First-principles data

| Formula | Symmetry | Theory | Remark | Excess enthalpy over a mechanical mixture of P21/c PdSeS and P21/c PtSeS [meV per atom] |
|---|---|---|---|---|
| Pd$_{3}$PtS$_{4}$Se$_{4}$ | P$\bar{1}$ | TPSS | doubtful: it includes the strain energy of another functional's geometry | -0.348 |